Simulation summary

| formula | space group | case | functional | result |
|---|---|---|---|---|
| RbAu3S2 | P-3m1 | - | r2SCAN meta-GGA | B_0 14 GPa |
| Hf3Ti2B8N | P-6m2 | - | r2SCAN meta-GGA | minimum eigenvalue of the electron-phonon resistivity tensor ρ_e-ph at 300 K 8.48 μΩ·cm; maximum-to-minimum directional resistivity ratio 4.34; r2SCAN electron-phonon resistivity at 77 K in the Ziman approximation 0.78 μΩ·cm; phonon-limited temperature coefficient of resistivity α (r2SCAN, 300 K) 0.480 % per K; Drude momentum relaxation time at T = 300 K calculated with r²SCAN 36.8 fs; plasma energy ħω_p (r2SCAN) 3.41 eV |
| tetragonal Ti2In5 | P4/mbm | - | r2SCAN meta-GGA | formation energy -0.3 eV atom⁻¹ |
| CdI2-type nickel(IV) oxide | - | - | r2SCAN+U+rVV10, without spin-orbit coupling, over all directions | conduction-band effective mass 0.89 m0 |
| orthorhombic Sc4TiO8 | Amm2 | - | DD-r2SCANH | calculated energy band gap 6.1 eV |
| trigonal Hf4V3C3Cl7F | P3m1 | - | r2SCAN meta-GGA | chroma C* 4; lightness in CIE L*a*b* colour space 47; CIELAB a* -1; b* component in CIE L*a*b* color space 4; smallest principal plasma frequency ħω_p 0.00 eV; intermediate principal plasma energy normalized to the largest 0.98 |
| orthorhombic KHg2 | Imma | - | r2SCAN meta-GGA | shear modulus G 6 GPa; elastic modulus 16 GPa |
| monoclinic Zn4PdO5 | P2/m | - | r2SCAN meta-GGA | electronic contribution to the dielectric constant from r2SCAN 5.66 |
| tetragonal Os3Al2Ge2Si | P-4n2 | temperature: 300 | Boltzmann equation in r2SCAN | κ_l,avg (300 K, phonon BTE, r2SCAN) 2.48 W/m-K; smallest principal value of the lattice thermal conductivity tensor at 300 K from the Boltzmann transport equation with r²SCAN 2.01 W/m-K; ratio of maximum to minimum directional lattice thermal conductivity at 300 K from the Boltzmann transport equation with the r2SCAN functional 1.35; average phonon linewidth-to-frequency ratio at 300 K from the Boltzmann transport equation with r2SCAN 2.46 %; coherence fraction κ_C/(κ_P + κ_C) at 300 K from r2SCAN BTE calculations 14.85 % |
| orthorhombic ZnGeN2 (zinc germanium dinitride) | Pmc2_1 | temperature: 300 | Boltzmann equation in r2SCAN | κ_l,avg (300 K, phonon BTE, r2SCAN) 72.33 W/m-K; r2SCAN phonon thermal conductivity κ_ph in the direction of poorest heat conduction at 300 K 59.7 W/m-K; ratio of maximum to minimum directional lattice thermal conductivity at 300 K from the Boltzmann transport equation with the r2SCAN functional 1.41; average phonon linewidth-to-frequency ratio at 300 K from the Boltzmann transport equation with r2SCAN 0.59 %; coherence fraction κ_C/(κ_P + κ_C) at 300 K from r2SCAN BTE calculations 0.20 % |
| orthorhombic Pb3O2Br2 | Pnma | - | an optimally tuned hybrid with spin-orbit coupling | calculated energy band gap 3.8 eV |
| orthorhombic NiGe4As2 (211) | Pnma | spin polarisation off | r2SCAN meta-GGA | surface energy per unit area 0.6 J/m² |
| tetragonal BeGa2SnAs4 | I-42m | - | HSE06 with spin-orbit coupling | DOS effective mass of electrons in the n region 0.72 m0; calculated minimum direct gap minus fundamental gap 0.03 eV |
| Ag3Sn2Ge3P6 | I-43m | - | r2SCAN meta-GGA | B_0 70 GPa |
| rhombohedral KGeSb | R3m | temperature: 300, bands: hse06, carriers: electrons, doping: 19 | phonons at Γ and the response to a field (r2SCAN+rVV10) | static dielectric constant used in AMSET 11.6; effective polar optical phonon energy 17 meV |
| Y4N3S | R-3m | - | r2SCAN+rVV10 | B_0 146 GPa |
| tetragonal Si13Se2 | P-4m2 | - | r2SCAN+rVV10 | B_0 54 GPa |
| hexagonal ScBeZn (10-12) | P-6m2 | - | r2SCAN meta-GGA | surface energy per unit area 1.6 J/m² |
| cubic Sn3As3P | I2_13 | temperature: 900, bands: hse06, carriers: holes, doping: 19 | r2SCAN's bands fitted to HSE06's (with spin-orbit coupling) | E_g of the adopted band structure in HSE06 with spin-orbit interaction 1.18 eV |
| tetragonal TiSnO4 | I4_1md | - | r2SCAN meta-GGA | orientation-averaged dn/dp -2.21 10⁻³ per GPa; max. stress optical coefficient (SOC) 11.3 per TPa; highest AO figure of merit for longitudinal acoustic waves 2.99 10⁻¹⁵ s³/kg; largest Brillouin scattering figure of merit n⁷p²/ρv 161.3 10⁻⁹ m² s/kg |
| K2TaSbO6 | P4/mmm | - | HSE06 hybrid DFT | cell volume per atom 13 Å³/atom |
| cubic Na3In5F12 | Im-3 | start: PBEsol | G0W0 from PBEsol | quasiparticle residue Z_F at the Fermi surface in G₀W₀ starting from PBEsol 0.59; quasiparticle band narrowing at the Fermi energy (G₀W₀ on top of PBEsol) -5 %; occupied band width W_occ (G0W0 starting from PBEsol) 1.65 eV |
| tetragonal Ca2LuSnN | P4/mmm | - | r2SCAN+rVV10 | density ρ 5.96 g/cm3; E_compound − E_competing phases 147 meV/atom; cohesive energy 4.64 eV atom⁻¹; DOS(E_F) 0.04 per eV per atom |
| monoclinic Cu3O2(BO3) | P2_1/c | - | r2SCAN+U | density ρ 5.19 g/cm3; E_compound − E_competing phases 46 meV/atom |